Calculated properties

* rhombohedral Cd1 F8 K3 Tl3 (space group R-3m, No. 166): r2SCAN Cd–F nearest-neighbor distance 2.25 Å, K–F nearest-neighbor distance 2.63 Å, Tl–F nearest-neighbor distance 2.76 Å
* SnV2O6 (space group P-31m): r2SCAN normalized volume derivative of the magnetic moment, (V/M)(dM/dV) 0.54, modulus of hydrostatic compression 224 GPa
* hexagonal Ba1 Ga3 (space group P6_3/mmc, No. 194): r2SCAN average volume per atom 26.1 Å³/atom
* triclinic Ba1 F4 Li1 (space group P-1, No. 2): HSE06 calculated lowest direct bandgap 3.32 eV